indium aluminum antimonide (InAlSb₂) (P-4m2), (100) surface plane, 15.7-Å-thick slab by PBEsol+D3 (remark: doubtful: it includes the strain energy of another functional's geometry) -> surface energy γ 0.69 J/m^2